Computed values

NH2/NH-terminated amorphous Si3N4 (4.3 NH2/nm², 4.3 NH/nm²), inhibitor layer of benzaldehyde (bound by benzaldehyde + H* → C7H7O*), A = 1.16 nm², θ = 0.9 molecules nm⁻² by r2SCAN+rVV10 (remark: one patch of a glass that a learned potential made; the slab has a lower form; this layer may not form) → mean length of the C-N bonds to the surface 1.45 Å, mean Bader charge of a molecule's largest adsorbed fragment 0.31 e, change in the cell's dipole moment from the uninhibited surface (positive if its positive end points outward) -0.39 e Å